Calculated properties

NaAlSiO4 (P213) | r²SCAN | avg. Bader vol. (Na): 9.5 Å3 | avg. Bader vol. (Al): 3.5 Å3 | avg. Bader vol. (Si): 2.7 Å3 | avg. Bader vol. (O): 19.5 Å3
RaEuSi$_4$N$_7$ (P6$_3$mc, #186) | r²SCAN | avg. Bader vol. (Ra): 24.4 Å3 | avg. Bader vol. (Eu): 14.7 Å3 | avg. Bader vol. (Si): 3.6 Å3 | avg. Bader vol. (N): 15.6 Å3
Y$_2$PdCuAl$_4$ intermetallic (Amm2, #38) | r²SCAN | avg. Bader vol. (Y): 16.0 Å3 | avg. Bader vol. (Pd): 31.2 Å3 | avg. Bader vol. (Cu): 24.4 Å3 | avg. Bader vol. (Al): 15.1 Å3
aluminum titanium nitride (AlTiN$_2$) (P4/mmm, #123) | r²SCAN | avg. Bader vol. (Al): 3.5 Å3 | avg. Bader vol. (Ti): 7.3 Å3 | avg. Bader vol. (N): 12.6 Å3
strontium niobium oxide (SrNbO$_3$) (Imma, #74) | r²SCAN | avg. Bader vol. (Sr): 16.3 Å3 | avg. Bader vol. (Nb): 9.8 Å3 | avg. Bader vol. (O): 13.1 Å3
Ca$_4$MgAg$_5$ intermetallic (P4/mmm, #123) | r²SCAN | avg. Bader vol. (Ca): 14.9 Å3 | avg. Bader vol. (Mg): 7.5 Å3 | avg. Bader vol. (Ag): 33.8 Å3
Rb$_2$KAsBr$_6$ (Fm$\bar{3}$m, #225) | r²SCAN+rVV10 | avg. Bader vol. (Rb): 34.2 Å3 | avg. Bader vol. (K): 18.8 Å3 | avg. Bader vol. (As): 15.1 Å3 | avg. Bader vol. (Br): 42.7 Å3
CmTlPo$_2$ (R$\bar{3}$m, #166) | r²SCAN+rVV10 | average Bader volume of Cm: 23.5 Å3 | avg. Bader vol. (Tl): 33.0 Å3 | avg. Bader vol. (Po): 46.2 Å3
Sc$_2$Zr intermetallic (C2/m, #12) | r²SCAN | avg. Bader vol. (Sc): 17.0 Å3 | avg. Bader vol. (Zr): 38.8 Å3
MoPt$_{12}$Zn$_3$ intermetallic (P4/mmm, #123) | r²SCAN | avg. Bader vol. (Mo): 11.9 Å3 | avg. Bader vol. (Pt): 16.4 Å3 | avg. Bader vol. (Zn): 9.9 Å3
NaVOF$_4$·H$_2$O (Pna2$_1$, #33) | r²SCAN | avg. Bader vol. (Na): 8.1 Å3 | avg. Bader vol. (V): 6.3 Å3 | avg. Bader vol. (O): 17.0 Å3 | avg. Bader vol. (H): 2.3 Å3 | avg. Bader vol. (F): 15.4 Å3
Cr$_6$MnFe intermetallic (P4/mmm, #123) | r²SCAN | avg. Bader vol. (Cr): 12.5 Å3 | avg. Bader vol. (Mn): 13.1 Å3 | avg. Bader vol. (Fe): 14.1 Å3
rubidium potassium fluoride (RbKF$_2$) (R$\bar{3}$m, #166) | r²SCAN | avg. Bader vol. (Rb): 25.8 Å3 | avg. Bader vol. (K): 19.9 Å3 | avg. Bader vol. (F): 18.2 Å3
Zr6CuZn5 (Immm) | r²SCAN | avg. Bader vol. (Zr): 16.7 Å3 | avg. Bader vol. (Cu): 19.0 Å3 | avg. Bader vol. (Zn): 19.8 Å3
Sc$_3$Ir$_4$Ga intermetallic (R$\bar{3}$m, #166) | r²SCAN | avg. Bader vol. (Sc): 9.1 Å3 | avg. Bader vol. (Ir): 21.8 Å3 | avg. Bader vol. (Ga): 11.8 Å3
potassium neptunium titanium oxide (K$_3$NpTi$_2$O$_8$) (P$\bar{3}$m1, #164) | r²SCAN+U | avg. Bader vol. (K): 19.6 Å3 | avg. Bader vol. (Np): 14.9 Å3 | avg. Bader vol. (Ti): 8.5 Å3 | avg. Bader vol. (O): 17.8 Å3
Fr2In2As2O (C2/m) | r²SCAN+rVV10 | avg. Bader vol. (Fr): 40.6 Å3 | avg. Bader vol. (In): 20.8 Å3 | avg. Bader vol. (As): 35.8 Å3 | avg. Bader vol. (O): 17.7 Å3
silver zinc fluoride (Ag$_4$ZnF$_6$) (P4/mnc, #128) | r²SCAN | avg. Bader vol. (Ag): 17.6 Å3 | avg. Bader vol. (Zn): 7.9 Å3 | avg. Bader vol. (F): 12.3 Å3
CaCo$_2$Si$_2$N (I4/mmm, #139) | r²SCAN | avg. Bader vol. (Ca): 12.6 Å3 | avg. Bader vol. (Co): 14.8 Å3 | avg. Bader vol. (Si): 11.2 Å3 | avg. Bader vol. (N): 16.5 Å3
Zr$_2$PdCu$_3$In$_2$ intermetallic (P$\bar{4}$m2, #115) | r²SCAN | avg. Bader vol. (Zr): 14.3 Å3 | avg. Bader vol. (Pd): 20.0 Å3 | avg. Bader vol. (Cu): 15.9 Å3 | avg. Bader vol. (In): 18.7 Å3
Zr5Ru4Pd (P4/mmm) | r²SCAN | avg. Bader vol. (Zr): 13.4 Å3 | avg. Bader vol. (Ru): 21.7 Å3 | avg. Bader vol. (Pd): 22.3 Å3
RaAlSi$_4$O$_3$N$_5$ (Cmc2$_1$, #36) | r²SCAN | avg. Bader vol. (Ra): 29.1 Å3 | avg. Bader vol. (Al): 3.6 Å3 | avg. Bader vol. (Si): 3.1 Å3 | avg. Bader vol. (O): 15.9 Å3 | avg. Bader vol. (N): 17.6 Å3
IrInSb (F-43m) | r²SCAN | avg. Bader vol. (Ir): 23.6 Å3 | avg. Bader vol. (In): 18.0 Å3 | avg. Bader vol. (Sb): 23.0 Å3
Hf$_3$Rh$_2$Pd$_2$ intermetallic (C2/m, #12) | r²SCAN | avg. Bader vol. (Hf): 13.3 Å3 | avg. Bader vol. (Rh): 20.3 Å3 | avg. Bader vol. (Pd): 19.7 Å3
sodium gallium hydride (NaGaH$_3$) (P2$_1$/c, #14) | r²SCAN | avg. Bader vol. (Na): 10.2 Å3 | avg. Bader vol. (Ga): 19.6 Å3 | avg. Bader vol. (H): 13.7 Å3
C$_{10}$H$_{14}$MnO$_{12}$ (C2/c, #15) | r²SCAN+U+rVV10 | avg. Bader vol. (Mn): 10.1 Å3 | avg. Bader vol. (H): 3.4 Å3 | avg. Bader vol. (C): 7.6 Å3 | avg. Bader vol. (O): 16.5 Å3
Na$_2$HgIn$_3$ intermetallic (Pmm2, #25) | r²SCAN | avg. Bader vol. (Na): 9.9 Å3 | avg. Bader vol. (Hg): 33.8 Å3 | avg. Bader vol. (In): 33.0 Å3
LaMnNiSi2 (I-4m2) | r²SCAN | avg. Bader vol. (La): 20.6 Å3 | avg. Bader vol. (Mn): 13.2 Å3 | avg. Bader vol. (Ni): 14.9 Å3 | avg. Bader vol. (Si): 19.0 Å3
V2FeGe (Ama2) | r²SCAN | avg. Bader vol. (V): 10.8 Å3 | avg. Bader vol. (Fe): 12.7 Å3 | avg. Bader vol. (Ge): 16.7 Å3
Zr$_2$MoCu intermetallic (Fm$\bar{3}$m, #225) | r²SCAN | avg. Bader vol. (Zr): 15.2 Å3 | avg. Bader vol. (Mo): 23.9 Å3 | avg. Bader vol. (Cu): 17.5 Å3
chromium ruthenium nitride (Cr$_2$RuN) (R3m, #160) | r²SCAN | avg. Bader vol. (Cr): 9.1 Å3 | avg. Bader vol. (Ru): 16.4 Å3 | avg. Bader vol. (N): 9.0 Å3
stannite Cu$_2$HgGeTe$_4$ (I$\bar{4}$2m, #121) | r²SCAN+rVV10 | avg. Bader vol. (Cu): 16.9 Å3 | avg. Bader vol. (Hg): 28.7 Å3 | avg. Bader vol. (Ge): 21.3 Å3 | avg. Bader vol. (Te): 35.4 Å3